Simulation summary

[HISS] α-aluminum(III) oxide, point defect Ge_{Al}, total magnetization (μB): 1 for q = 0, 0 for q = -1 (remark: one charge is never the lowest (negative U)): configuration-coordinate difference ΔQ between the q = 0 and q = -1 equilibrium geometries = 2.14 amu^½ Å, peak atomic displacement for the 0/-1 charge-state pair = 0.18 Å
[r2SCAN on HSE06 geometries] wurtzite AlN (space group P63mc), Si on Al's site next to Ti on Al's site, charge -1, spin 3/2, about C1 symmetry, nucleus: N with 4 Al at 1.85 to 1.91 Å, 3.51 Å from the atom with the most spin (remark: in a test radical the isotropic part was over 25% off the all-electron value): ¹⁴N isotropic hyperfine coupling constant = 15.5 MHz, ¹⁴N anisotropic hyperfine constant b (A∥ = a + 2b) = 0.95 MHz
[r2SCAN] S substituting for Ti at the coincidence interface of C54 TiSi2(001) with N-terminated TiN(111), one solute atom per 1.38 nm², matched at 7:19 surface cells, rotated by 4.2°, TiN strained by -3.1% and -3.6%, with a the shortest axis and c the longest (remark: not checked against measurements; an idealized interface, with no sites tried inside the TiN; may depend strongly on the coverage; the host has moments that may be an artifact; the conductor would break within itself first; the fracture surfaces are metastable): EFS^seg, bulk TiSi2 substitutional site to TiSi2 fracture surface (negative if bound) = -5.96 eV
[r2SCAN] interstitial O near the interface of HfO2/SiO2 on Si(110), 1.1 Å into the amorphous SiO2 from interface 1, the upper (110) face of Si against SiO2, bonded to 2 Si at charge 0, bonded to 2 Si at charge -2 (remark: one site in one model; its rebonding leaves an atom further out short of a bond; the defect moves or rebonds away from this site; the same calculation in HSE06 missed its lab check): effective correlation energy U_eff at charge state -1 = -4.08 eV
[PBEsol (partly with r2SCAN force constants) + T-matrix] gallium monoarsenide, point defect Pt_{i}, zero net charge (remark: not checked against measurements; rough, as an atom is too loosely held to be harmonic): lowest phonon scattering resonance frequency (sharp or broad) from phase-shift analysis = 0.63 THz
[LAK on r2SCAN geometries] amorphous In-Ga oxide (In:Ga = 2:1), In atom (bonded to 6 O; 3.73 Å from the defect) at an O vacancy (charge 0; the missing O was bonded to 1 In and 2 Ga; nearest metals In at 1.8 Å, Ga at 1.8 Å, Ga at 2.7 Å, Ga at 3.0 Å and In at 3.6 Å) (remark: such values missed their lab check, which had only other elements; a learned potential made the glass; the structure isn't a minimum in HSE06; it may ionize in a larger cell): indium-115 quadrupolar coupling C_Q = -122 MHz
[TASK] N vacancy near the interface of SiO2 on polar GaN surfaces, 5.9 Å from the SiO2/N-face GaN(000-1) interface (interface 2), on the GaN side (remark: one site in one model; an unsure charge correction; the same calculation in HSE06 missed its lab check): thermodynamic charge-state transition energy (+3/+1) from the valence band top of GaN = 0.11 eV
[r2SCAN + Landauer transport] Mo occupying Ti sites at the (113) twin plane in C54 TiSi2, 2.79 solutes/nm², a < b < c setting (remark: this method missed its lab check on pure metals' clean boundaries; the solute hardly binds there; the solute's site lies off the boundary plane; may not be converged): ΔγGB (specific resistance change from the clean GB) = 0.38 fΩ m², ASR (area-specific resistance) = 2.06 fΩ m², mean electron reflection probability = 55.2 %, Landauer G/A = 0.2687 ×10¹⁵ S/m²
[r2SCAN] Nb (space group Im-3m), free-standing 1.17 nm thick (110) film, 5 atomic layers, with 6.4 N atoms/nm² adsorbed in an ordered layer on the top face (remark: magnetic here, unlike the bulk, perhaps spuriously): relaxed interlayer distance between layers 1 and 2 from the top = 2.389 Å, relaxed interlayer distance between layers 2 and 3 from the top = 2.318 Å, relaxed interlayer distance between layers 3 and 4 from the top = 2.362 Å
[ωB97M-V/SMD//B3LYP-D4] splitting of Sn(OH)3-OSn(OH)3 (model cluster for SnO2) at its Sn–O bond by the HF2⁻ anion together with the NH4⁺ cation in aqueous medium, 3 additional explicit water molecules, 1 M preassociated etchant, incoming ligand binds to the metal first (remark: this method missed its lab check; includes the metal's uptake of water; the metal may hold too few waters; forms with a further bridge, which can be much lower, were left out): electronic energy of the entrance-channel complex relative to the separated-reactant asymptote = -167.6 kJ mol⁻¹, electronic energy of the first transition state (Sn–F bond formation with hydrogen transfer) with respect to the isolated reactants = -169.0 kJ mol⁻¹, Eel(TS2, Sn–F forming) − Eel(separated reactants) = -177.3 kJ mol⁻¹, relative electronic energy of TS3 (Sn-O scission, separated reactants set to zero) = -186.7 kJ mol⁻¹
[RPBE on r2SCAN geometries] hexagonal dipalladium silicide (space group P-62m), point defect Ta_{Si}, lowest-energy inequivalent site, rich limits bounded by the elemental phases or spontaneous vacancy formation, competing compounds not considered (remark: not checked against measurements): Ta impurity formation energy in the Pd-rich limit, referenced to bulk Ta = -0.32 eV, Ta impurity formation energy in the Si-rich limit, referenced to bulk Ta = 1.66 eV
[HSE06 ΔSCF on r2SCAN+rVV10 geometries] α-cristobalite SiO2(101) slab with a surface F density of 4.9 atoms/nm², C atom (bonded to 3 H and C; one of 2 alike) of intact adsorbed AlMe2(OiPr), surface coverage 0.61 nm⁻² (remark: not checked against measurements): C 1s binding energy shift relative to C bonded to 3 H and C in gas-phase AlMe2(OiPr) = 0.90 eV
[CCSD(T)//ωB97X-D3(BJ)] gas-phase dissociative electron attachment e⁻ + As(NHMe)3 → As(NHMe)2⁻ + NHMe (remark: not checked against measurements): Eth (thermochemical, 0 K) = 1.97 eV
[HISS] interstitial H near the Si(001)/HfO2 interface, 0.1 Å into the amorphous HfO2 from interface 2, the lower (001) face of Si against HfO2, bonded to 2 Si at charge +1, bonded to 1 Si at charge -1 (remark: one site in one model; its rebonding leaves an atom further out short of a bond; the same calculation in HSE06 missed its lab check): effective correlation energy U_eff at charge state 0 = -0.54 eV
[r2SCAN+rVV10//rev-vdW-DF2] decomposition of chemisorbed or physisorbed AlH3 to surface-bound AlH2 and H on Al/Ru-terminated RuAl(110) (remark: this method puts whole depositions too far uphill; the slab's lower magnetic state isn't used): energy change of the surface reaction, each species adsorbed on its own = 0.02 eV
[r2SCAN] rutile (titanium(IV) oxide), point defect Sc_{Ti}: Δr(Sc) from the lattice site, q = +1 = 0.12 Å